Calculated properties

Task: estimate the HSE result for AgCrTe$_2$ (space group R-3m) (remark: doubtful: it includes the strain energy of another functional's geometry).
Answer: formation energy -0.4 eV per atom

Task: estimate the vdW-DF3-opt2 result for BeCdSnPbAs$_4$ (space group I-4) (remark: doubtful: it includes the strain energy of another functional's geometry).
Answer: formation energy -0.1 eV per atom

Q: What does r²SCAN give for Y2NiGe2 (space group C2/m) (remark: doubtful: it includes the strain energy of another functional's geometry)?
A: The formation energy is -0.9 eV per atom.

Q: What does r2SCAN+SOC give for Zr$_2$AuB$_2$ (space group Cmmm) (remark: doubtful: it includes the strain energy of another functional's geometry)?
A: The formation energy is -0.8 eV per atom.